Simulation summary

Compound  Symmetry  Method  Result
PtCu  P2_13  WC  calculated band gap 0.00 eV
Cs2NaBiBr6  Fm-3m  HSE06 hybrid DFT  calculated E_g (direct) 4.103 eV; harmonic mean of the directional hole effective masses 1.899 m_e
WP2  I4/mcm  rev-vdW-DF2  DOS near E_F (about ±0.2 eV) 0.567 states/eV per atom
TaRuFeAl  F-43m  DFT (PBEsol)  Poisson's ratio (Hill) 0.265; polycrystalline longitudinal sound velocity 6.200 km s⁻¹; shear sound speed (polycrystalline) 3.505 km s⁻¹; Debye characteristic temperature from elastic data 487.4 K